According to SCAN, PdTe2Se3 [Pm, No. 6] (remark: doubtful: it includes the strain energy of another functional's geometry) has an alloy formation enthalpy from the P2/m parent compounds PdTe5 and PdSe5 of -47.97 meV/atom.